Simulation summary

Task: estimate the r2SCAN+D3(BJ) result for Se substituting for S in Sr2SnO2S2 (C2/m) (1 in 8).
Answer: substitution energy 0.36 eV

Task: estimate the PET-MAD-S 1.6 (machine-learned potential) result for a neutral Nb vacancy in NbW₄Mo₅ (P4/mmm) (40-atom cell, chemical potentials of the pure elements).
Answer: formation energy 3.74 eV

Task: estimate the r2SCAN+SOC result for a (100) slab of Ta₂NbMo₅ (I4/mmm) (slab thickness = 11.2 Å) (remark: doubtful: it includes the strain energy of another functional's geometry).
Answer: surface energy 2.94 J/m2

Task: estimate the PBEsol result for AgSbS₂ (silver antimony sulfide) (P2/c).
Answer: mean electron effective mass 0.31 m_e

Task: estimate the SevenNet-l3i5 (machine-learned potential) result for Zr₄PtIn₂Ga (I4/mmm) (remark: doubtful: it relaxed to a cell whose proportions differ from the given one's by over 8%).
Answer: shear modulus (Hill average) 21.84 GPa, Young's modulus (Hill average) 61.54 GPa, highest zone-centre vibration of the computed cell 188.0 cm⁻¹, energy of mixing from Zr4PtIn3 and Zr4PtGa3 in the P4/mmm structure 14.66 meV/atom, Poisson's ratio (Hill average) 0.409 and longitudinal speed of sound in a polycrystal 4.038 km/s

Task: estimate the r2SCAN result for a (100) slab of Y₂HfRh₂ (P4/mbm) (slab thickness = 6.9 Å).
Answer: work function 3.32 eV

Task: estimate the TM result for TaNbO₅ (P4/nmm).
Answer: volume 14.2 Å³/atom

Task: estimate the HSE12s result for the (110) surface of CaSc4Pd5 (P4/mmm) (9.4 Å film) (remark: doubtful: it includes the strain energy of another functional's geometry).
Answer: surface energy 1.14 J/m2